Calculated properties

bixbyite Y₂O₃(111) fluorinated to 3.1 bridge-bonded F atoms nm⁻², C atom (in C5H7O2; bonded to O and 2 C; one of 2 alike) of reacted acetylacetone (enol) (split into C5H7O2 (on Y) and H (on O)), at a coverage of 0.52/nm²
functional: r2SCAN+rVV10
remark: other products may be lower
bonded C–O distance: 1.26 angstrom
minimum bond distance r_min(C–C): 1.41 angstrom
longest C–C bond length: 1.50 angstrom
Δz above the uppermost heavy atom of the adsorbate-free surface: 1.9 angstrom